Computed values

Within optB88-vdW//rev-vdW-DF2, the reaction Ru(acac)2(CO)2* → Ru(acac)2(CO)* + CO* on Ru/Si-terminated CsCl-type RuSi(110) (acac: acetylacetonate) (remark: the same calculation in rev-vdW-DF2 missed its lab check) is found to have an ETS − EIS, with the adsorbed reactant as initial state of 0.30 eV and a TS energy vs. gas-phase reactant of -0.77 eV. Within DD-r²SCAN, the F–vacancy complex (F_O–Vac_Al) in corundum (aluminum oxide) (global-minimum configuration found for each charge state) (remark: the supercell may bias an open shell's anisotropy; not checked against measurements) is found to have a lowest of the three principal elastic dipole components, charge -1, Fermi level pinned to the VBM (positive = lattice dilation) of 2.6 eV, a median eigenvalue of Pij for q = -1 and EF = Ev (positive = lattice expansion) of 7.7 eV and a most positive principal value of the elastic dipole tensor for charge state -1, Fermi level pinned at the VBM (positive for an expansive defect) of 8.7 eV. Within ωB97M-V/SMD//B3LYP-D4, the intermediate in the aqueous oxidation of the Si-Si bond of SiH2(SiH3)-SiH3 (a cluster model of silicon) by H2O2 with F⁻ (3 further explicit waters, etchant at 1 mol/L, its parts already together, multistep oxidation; at this point: with the bond whole) is found to have a Si-Si Wiberg bond order (bond to the leaving group) of 0.94, a net atomic charge of the silicon centre from intrinsic atomic orbitals of 0.15 e and an IAO partial charge of the leaving silicon atom of 0.52 e. MoO2Cl2 adsorbed on a full inhibitor layer of trimethoxy(phenyl)silane (bound by SiPh(OMe)3 + H* → SiC8H11O2* + CH4O; 2.1 per nm²), less one molecule per cell, on amorphous SiO₂ surface bearing 4.1 OH groups per nm² (surface cell area 1.45 nm²) was studied in transition-state theory on optB88-vdW//r²SCAN+rVV10 (remark: not checked against measurements; one patch of a glass that a learned potential made; the reference layer relaxed to a lower form; the slab has a lower form; with estimated vibrations), where its Arrhenius activation energy of molecular desorption at 400 °C equals 1.05 eV, its log10 of the rate constant for non-dissociative desorption in s⁻¹ at 250 °C equals 7.5, its log10 of the rate constant for non-dissociative desorption in s⁻¹ at 400 °C equals 9.8 and its log10 of the rate constant for non-dissociative desorption in s⁻¹ at 550 °C equals 11.2. the aqueous cleavage of the Si-O bond of Si(CH3)3-OSiH3 (a cluster model of a low-k organosilicate) by water (helped by NH4⁺) (extra explicit H2O: 3, etchant: 1 mol/L, pathway: direct, no adduct) was studied in ωB97M-V/SMD//B3LYP-D4 (remark: this method missed its lab check), where its Gibbs free energy barrier at 25 °C (largest rise from the reactants or any preceding minimum) equals 120.0 kJ mol⁻¹, its log₁₀(k_TST/s⁻¹) per bond (25 °C, [etchant] = 1 M) equals -8.2 and its log_10 of the per-bond second-order Eyring rate constant (M⁻¹ s⁻¹) at 25 °C in the dilute limit equals -8.2. Within scalar-relativistic ωB97M-V, an isolated pair of neutral Ge and Ru atoms (lowest electronic state found, spin-unrestricted) (remark: unlike r2SCAN's) is found to have a net number of unpaired spins at a separation of 0.3 Å of 2, a net number of unpaired spins at a separation of 0.5 Å of 0.00, a net number of unpaired spins at a separation of 1.5 Å of 0.00 and a net number of unpaired spins at a separation of 1.6 Å of 0.00. Within r²SCAN, Ru on Ti's site in Ti2AlC [P63/mmc] is found to have a net Bader charge of ruthenium of -0.61 e, a local magnetic moment on Ru of 0.0 μB, a V_rel of -6.5 Å³ and a shortest ruthenium-carbon distance of 2.13 angstrom. Within r²SCAN+rVV10, an inhibitor layer of aniline (bound by aniline + OH* → C6H6N* + H2O) on amorphous WO3 with 4.1 OH per nm² (a model of tungsten's native oxide) (1.46 nm² cell) (remark: this method missed its lab check on layers' densities and losses; one patch of a glass that a learned potential made; this layer may not form) is found to have a differential adsorption reaction energy per molecule, 0 → 0.7 molecules/nm² (negative = exothermic) of -0.05 eV, a differential adsorption reaction energy per molecule, 0.7 → 1.4 molecules/nm² (negative = exothermic) of -0.19 eV, a differential adsorption reaction energy per molecule, 1.4 → 2 molecules/nm² (negative = exothermic) of 0.07 eV, a differential adsorption reaction energy per molecule, 2 → 2.7 molecules/nm² (negative = exothermic) of 0.18 eV and a differential adsorption reaction energy per molecule, 2.7 → 3.4 molecules/nm² (negative = exothermic) of 0.55 eV. A C vacancy defect (Vac_C) in 4H-silicon carbide (quasi-cubic C site, spin moment 0 μB in charge state 0 and 1 μB in charge state -1) was studied in HISS + one-dimensional multiphonon theory with HSE06 coupling (remark: one charge is never the lowest (negative U); the carrier changes its orbital on the way; from an extrapolated curve; such values missed their lab check badly, and real capture can be far faster), where its σn(T = 300 K) for direct multiphonon capture of an electron at a defect of charge 0 equals 1.3e-16 cm². Within GGA-PBEsol, Li1 Rh3 [Imm2, No. 44] (DFT-r2SCAN optimised structure, a0 < c0 < b0) is found to have an areal ballistic conductance for transport normal to the (001) plane of 1.01 ×10¹⁵ S/m², an areal ballistic conductance for transport normal to the (100) plane of 1.38 ×10¹⁵ S/m², an areal ballistic conductance for transport normal to the (010) plane of 0.817 ×10¹⁵ S/m², an areal ballistic conductance for transport normal to the (110) plane of 1.36 ×10¹⁵ S/m², an areal ballistic conductance for transport normal to the (101) plane of 1.30 ×10¹⁵ S/m² and an areal ballistic conductance for transport normal to the (011) plane of 1.01 ×10¹⁵ S/m². Within RPBE on r²SCAN+rVV10 geometries, one Al atom on free-standing pristine monolayer h-BN, at 6% biaxial tension (remark: the same calculation in r2SCAN+rVV10 missed its lab check) is found to have a −ΔE_ads at the most stable site, relative to the free atom of 0.08 eV and a transition-state energy relative to the isolated atom, for passage through the sheet of 2.85 eV. The initial uptake of bis(tert-butylimido)bis(dimethylamido)molybdenum after the inhibitor butanethiol (100 Pa; a layer with a one-molecule gap in each cell wherever it stays) on bare TiN(100) against amorphous SiO₂ terminated by 4.1 OH per nm² (under 10 Pa of precursor) was studied in transition-state theory on r²SCAN+rVV10 (no better than guessing on published processes) (remark: this method missed its lab check on sticking probabilities; first steps on ideal surfaces, not a film's selectivity; one patch of a glass that a learned potential made; the slab has a lower form; this approach missed its lab check on selectivity; uptake on SiO2 may be too high; uptake on TiN(100) is rough), where its log10(rate on TiN(100) / rate on SiO₂) at 150 °C equals -67.5, its log10(rate on TiN(100) / rate on SiO₂) at 250 °C equals -56.7 and its log10(rate on TiN(100) / rate on SiO₂) at 350 °C equals -49.4. Within HSE06 on r²SCAN geometries, an In atom (neighbours O at 2.10, 2.18, 2.32 and 2.35 Å; H at 2.04 Å; nearest metal Ga at 2.95 Å; 1.84 Å from the defect) at an O vacancy holding one H (charge 0; as H on metal; the missing O was bonded to 1 In, 1 Ga and 1 Zn; nearest metals Ga at 1.7 Å, In at 1.8 Å, Zn at 2.1 Å, Ga at 3.5 Å and Zn at 3.6 Å) in amorphous mixed oxide of indium, gallium and zinc in the atomic proportions 1:4:1 (remark: not checked against measurements; a learned potential made the glass; it may ionize in a larger cell; this method's Ga and In couplings were 30 to 70% too small in two measured radicals; the isotropic part lacks core polarization; this form is never the stable one in HSE06) is found to have an isotropic hyperfine constant A_iso of ¹¹⁵In of 1879 MHz, a smallest-magnitude eigenvalue of the In-115 hyperfine matrix of 1817 MHz, an A_mid(¹¹⁵In) (hyperfine principal value of intermediate magnitude) of 1828 MHz and a largest-magnitude principal value of the ¹¹⁵In hyperfine tensor of 1994 MHz. The reaction N-Hf(NMe2)3* + NH3 + NH3 → N-Hf(NH2)(NMe2)2* + HNMe2 + NH3 (co-reactant's ligand exchange; following N-H* + Hf(NMe2)4 → N-Hf(NMe2)3* + HNMe2; the grafted Hf is bonded to one NH and one NH2 of the surface) on (0001) surface of β-Si₃N₄ covered by 6.0 NH₂ and 6.0 NH per nm² (1.50 nm² supercell) was studied in transition-state theory on rev-vdW-DF2//r²SCAN+rVV10 (remark: r2SCAN+rVV10 missed its lab check on barriers; the products lie above the transition state), where its log10(k/s⁻¹) from the adsorbed state at 100 °C equals 0.0, its log10(k/s⁻¹) from the adsorbed state at 200 °C equals 2.4, its log10(k/s⁻¹) from the adsorbed state at 300 °C equals 4.0 and its log10(k/s⁻¹) from the adsorbed state at 400 °C equals 5.1. Within LAK + Landauer transport, the Σ5 (110)/(7-10)[001] asymmetric tilt grain boundary in rock-salt TiN (remark: the same calculation in r2SCAN missed its lab check on pure metals' clean boundaries) is found to have a resistance–area product (RA) of 1.95 fΩ m², an average electron reflection coefficient, incident from the (110) grain of 71.5 %, an average electron reflection coefficient, incident from the (71̄0) grain of 68.7 % and an areal Landauer conductance of 0.3597 ×10¹⁵ S/m². Within HSE, La1 Pd2 Si2 [I4/mmm, No. 139] (r2SCAN-relaxed structure) is found to have an areal ballistic conductance for transport normal to the (001) plane of 0.735 ×10¹⁵ S/m², an areal ballistic conductance for transport normal to the (100) plane of 0.522 ×10¹⁵ S/m², an areal ballistic conductance for transport normal to the (110) plane of 0.508 ×10¹⁵ S/m², an areal ballistic conductance for transport normal to the (101) plane of 0.581 ×10¹⁵ S/m² and an areal ballistic conductance for transport normal to the (111) plane of 0.540 ×10¹⁵ S/m². Within harmonic transition-state theory on r²SCAN+rVV10//rev-vdW-DF2, the elementary step CH₃C(C)CHCC* → CH₃C(C)CHC* + C* over Ru(0001) in the presence of 11.8 preadsorbed O* per nm² (supercell area of 1.02 nm²) (remark: the same calculation in rev-vdW-DF2 missed its lab check on clean surfaces' barriers) is found to have a log10(kf/s⁻¹) at 200 °C of -7.0, a log10(kf/s⁻¹) at 300 °C of -3.5, a log10(kf/s⁻¹) at 400 °C of -1.1 and a log10 of the reverse rate constant in s⁻¹ at 300 °C, per site at unit coverages of 4.7. the exchange reaction TiF₄(g) + SiH(CH₃)₃(g) → TiHF₃(g) + SiF(CH₃)₃(g) was studied in transition-state theory with Eckart tunneling on PW6B95-D3(BJ)//ωB97X-D3(BJ) (remark: not checked against measurements), where its log10 of the high-pressure-limit rate constant (cm³ molecule⁻¹ s⁻¹) at 100 °C equals -26.0, its log10 of the high-pressure-limit rate constant (cm³ molecule⁻¹ s⁻¹) at 200 °C equals -23.5, its log10 of the high-pressure-limit rate constant (cm³ molecule⁻¹ s⁻¹) at 300 °C equals -21.8 and its log10 of the high-pressure-limit rate constant (cm³ molecule⁻¹ s⁻¹) at 400 °C equals -20.6. the gas-phase reaction Ge(NMe2)3 → Ge(NMe2)2 + NMe2 was studied in a collision-limit estimate on PBE0-D3(BJ) (remark: not checked against measurements), where its log10 k∞ (s⁻¹), upper bound, 200 °C equals 7.8, its log10 k∞ (s⁻¹), upper bound, 300 °C equals 9.8 and its log10 k∞ (s⁻¹), upper bound, 400 °C equals 11.2. The etch step (*Si)2(*SiF)SiF + H2O(g) → (*Si)2(*SiF)Si(OH) + HF(g) (H2O replacing F) on (100) silicon with a 2×1 dimer reconstruction and every dimer atom singly F-terminated (cell area 1.18 nm²) was studied in transition-state theory on HSE06-D3(BJ)//r²SCAN+rVV10 (remark: r2SCAN+rVV10 missed its lab check on barriers), where its log10 of the reaction rate per free site in s⁻¹ from the gas phase at 1 Torr and 25 °C equals -8.6, its log10 of the reaction rate per free site in s⁻¹ from the gas phase at 1 Torr and 250 °C equals -3.9, its log10 of the reaction rate per free site in s⁻¹ from the gas phase at 1 Torr and 600 °C equals -1.3, its log10(k/s⁻¹) for barrier crossing from the adsorbed state at 25 °C equals -6.5, its log10(k/s⁻¹) for barrier crossing from the adsorbed state at 250 °C equals 1.5 and its log10(k/s⁻¹) for barrier crossing from the adsorbed state at 600 °C equals 5.7. the gas-phase dissociation BMe2(OCH2CF3) → BMe(OCH2CF3) + CH3 was studied in r²SCAN-D4//ωB97X-D3(BJ) (remark: not checked against measurements), where its bond dissociation energy at 0 K equals 4.09 eV. Within PBE0-D3(BJ)/SMD//B3LYP-D4, the aqueous reaction in which water splits the Si-O bond of the Hf-silicate cluster Si(OH)₃-OHf(OH)₃ (neat H₂O, associative path, 3 added explicit H₂O) (remark: this method missed its lab check; the metal has fewer neighbors than in many solids, so may react far more easily than its film; the metal may hold too few waters; forms with a further bridge, which can be much lower, were left out) is found to have a Gibbs free energy barrier at 25 °C (largest rise from the reactants or any preceding minimum) of 76.6 kJ mol⁻¹ and a log10 k (Eyring, per bond, k in s⁻¹, 25 °C, pure water) of -0.6. Within rev-vdW-DF2//r²SCAN+rVV10, the reaction Hf(NMe2)4 → C8H23HfN4* + H* (by C-H scission; Hf(NMe2)4 = tetrakis(dimethylamido)hafnium) at a full inhibitor layer of trimethylamine (bound by NMe3 → C3H8N* + ½ H2; 3.4 per nm²) on clean tungsten (110) surface (surface cell area 1.48 nm²) (remark: not checked against measurements; the inhibitors move aside, over an unknown barrier) is found to have an adsorbed-product state energy with respect to the isolated reactants of 0.43 eV. Within r²SCAN-D4//ωB97X-D3(BJ), gaseous Pd(O2CH) (name: (formato)palladium) (remark: not checked against measurements; lacks the spin-orbit correction) is found to have an electron affinity (vertical) of 1.07 eV. Within r²SCAN, an O atom (bonded to 1 Ga and 3 Zn; 2.86 Å from the defect) at an O vacancy (charge 0; the missing O was bonded to 1 Ga and 2 Zn; nearest metals Ga at 1.5 Å, Zn at 1.6 Å, Zn at 2.0 Å, Ga at 3.1 Å and Zn at 3.6 Å) in amorphous ternary oxide containing gallium and zinc in a mole ratio of 1 to 2 (remark: not checked against measurements; a learned potential made the glass; with the core hole its sign may differ) is found to have an initial-state O 1s binding energy relative to the average for oxygen in the defect-free film of 0.21 eV and an O 1s binding energy shift in the initial-state approximation, relative to the same atom without the defect of -0.03 eV. Within HSE, Hf-site Li (Li_Hf) in m-hafnia (N↑ − N↓ equivalent to 0 μB at q = -1 and 1 μB at q = -2, higher-lying local minimum at q = -2) (remark: one charge is never the lowest (negative U)) is found to have a (-/2-) double acceptor level above the valence band of 2.08 eV and a (-/2-) double acceptor level below the conduction band of 3.64 eV. Within optB88-vdW//rev-vdW-DF2, the reaction MoF5* → MoF4* + F* on Si-terminated tetragonal MoSi2(112) precovered with 7.3 H per nm² (1.24 nm² cell) (remark: the same calculation in rev-vdW-DF2 missed its lab check on clean surfaces' barriers; the layer rearranges into a higher form than its reference, and a lower one may exist; no saddle, as the path falls straight to the products; further bonds break past the saddle) is found to have an E_max(proposed path) − E(gas-phase reactant) of -2.25 eV. Within r²SCAN+rVV10, rutile TiO2 with 4 interstitial H and 1 Ti vacancy in 16 formula units (energetically most favorable arrangement found, stress-free cell (C2/m)) (remark: not checked against measurements) is found to have an avg. bond distance for Ti of 1.951 angstrom, a smallest nearest-neighbor distance around Ti of 1.801 angstrom, a Ti effective coordination number of 5.9, a max. Ti displacement from ideal site of 0.15 angstrom, a max. O displacement from ideal site of 0.15 angstrom and an avg. bond distance for H of 0.985 angstrom. A Si atom (bonded to 4 O at 1.60 to 1.62 Å; 6.0 Å into the amorphous SiO2 from the interface) in a stack of SiO2 on Si(001) under 1.5% biaxial tension was studied in HSE (remark: one small model of the interface), where its ground-state intrinsic atomic orbital (IAO) charge on the silicon atom equals 1.86 e. A Fe interstitial defect (Feᵢ) in B1 magnesium oxide (net charge: +2, number of unpaired electrons: 4) was studied in GGA-PBEsol, where its smallest eigenvalue of the on-site force-constant matrix of Fe equals 10.9 eV/Å², its Fe self-force constant in the principal direction of intermediate stiffness equals 23.7 eV/Å² and its on-site IFC of Fe (stiffest axis) equals 41.0 eV/Å². Within GGA-PBEsol, m-Hf₀.₅Zr₀.₅O₂ (space group P21/c) with substitutional La at 6.25% and Ce at 3.12% of cation sites plus charge-compensating vacancies at 1.56% of O sites (fully relaxed Zr₁₅Hf₁₄La₂CeO₆₃ supercell, one special quasi-random structure) is found to have an average low-frequency dielectric constant at constant strain of 21.1, a smallest principal component of the clamped static dielectric tensor of 17.7, a middle principal static relative permittivity at fixed strain of 22.0 and a largest principal static relative permittivity ε^S of 23.5. gaseous Mo(CO)6 was studied in PBE0-D3(BJ), where its electric dipole moment equals 0.00 D, its ε_HOMO equals -7.24 eV, its calculated ΔE_HOMO-LUMO equals 5.42 eV, its ZPE equals 130.7 kJ mol⁻¹ and its standard-state entropy at 298 K equals 472 J/(mol K).